Calculated properties

hydroxylated α-cristobalite SiO$_2$(101) (single silanols, 4.9 OH/nm²), gain peak (mostly the O-H stretch of OH bonded to Hf and Si) in the infrared difference spectrum (after less before, reacting groups only, field normal to the surface, 20 cm-1 line width) of the step O-HfBr3* + H2O → O-HfBr2(OH)* + HBr (earlier: HfBr4 binds at O-H and loses Br as HBr), slab model with a cell area of 1.6 nm² | r2SCAN+rVV10 (remark: not checked against measurements; the product may have lower forms) | IR intensity gain per cell, expressed as a single line of equal peak height 1.4 km/mol
bare Si(100), with buckled dimers (p(2×2)), gain peak (mostly the N-C stretch of CH3 bonded to N; the higher in wavenumber of 2 such) in the infrared difference spectrum (after less before, reacting groups only, field normal to the surface, 20 cm-1 line width) of the step Hf(NEtMe)4 → Hf(NEtMe)3* + NEtMe*, 1.2 nm² cell | r2SCAN+rVV10 (remark: not checked against measurements; the product may have lower forms) | IR intensity gain per cell, expressed as a single line of equal peak height 11 km/mol
clean (0001) surface of ruthenium, gain peak (mostly the C-H stretch of CH3 bonded to N) in the infrared difference spectrum (after less before, reacting groups only, field normal to the surface, 20 cm-1 line width) of the step Ti(NMe2)4 → Ti(NMe2)3* + NMe2*, slab model with a cell area of 1.0 nm² | r2SCAN+rVV10 (remark: not checked against measurements; the product may have lower forms) | IR intensity gain per cell, expressed as a single line of equal peak height 1.1 km/mol
bare Ir(111), gain peak (mostly the Ge-H stretch of GeH3 bonded to Ir) in the infrared difference spectrum (after less before, reacting groups only, field normal to the surface, 20 cm-1 line width) of the step GeH4 → GeH3* + H*, 1.0 nm² cell | r2SCAN+rVV10 (remark: not checked against measurements; the product may have lower forms) | IR intensity gain per cell, expressed as a single line of equal peak height 18 km/mol
Ge(100)-(2×1) with 0.5 ML OH and 0.5 ML H (one of each on every dimer, OH all on one side of the row), gain peak (mostly the umbrella of CH3 bonded to Si) in the infrared difference spectrum (after less before, reacting groups only, field normal to the surface, 20 cm-1 line width) of the step O-H* + SiMe3(NMe2) → O-SiMe3* + HNMe2, slab model with a cell area of 1.3 nm² | r2SCAN+rVV10 (remark: not checked against measurements; the product may have lower forms) | IR intensity gain per cell, expressed as a single line of equal peak height 18 km/mol
(0001) face of beta-Si$_3$N$_4$ carrying 6.0 NH$_2$ sites and 6.0 NH sites per nm², gain peak (mostly the bend of NH bonded to two Si; the lower in wavenumber of 2 such) in the infrared difference spectrum (after less before, reacting groups only, field normal to the surface, 20 cm-1 line width) of the step N-H* + Si(nPr)Cl3 → N-Si(nPr)Cl2* + HCl, slab model with a cell area of 1.5 nm² | r2SCAN+rVV10 (remark: not checked against measurements; the product may have lower forms) | IR intensity gain per cell, expressed as a single line of equal peak height 8.9 km/mol
OH-terminated 4H-SiC(0001) (one OH per surface Si atom), gain peak (mostly the antisymmetric deformation of CH3 bonded to N) in the infrared difference spectrum (after less before, reacting groups only, field normal to the surface, 20 cm-1 line width) of the step O-H* + Hf(NMe2)4 → O-Hf(NMe2)3* + HNMe2, slab model with a cell area of 1.0 nm² | r2SCAN+rVV10 (remark: not checked against measurements; an idealized termination; the product may have lower forms) | IR intensity gain per cell, expressed as a single line of equal peak height 7.3 km/mol